a-InGaZnO₄ (low density, 5.53 g/cc), Zn atom (bonded to 4 O; 2.96 Å from the defect) at interstitial H (charge +1; as a hydroxyl; nearest metals In at 2.6 Å, In at 2.7 Å, Zn at 2.8 Å, Zn at 3.0 Å and In at 3.1 Å) by r²SCAN (remark: such values missed their lab check; a learned potential made the glass) → quadrupole coupling C_Q of ⁶⁷Zn -24.1 MHz, field-gradient asymmetry η 0.62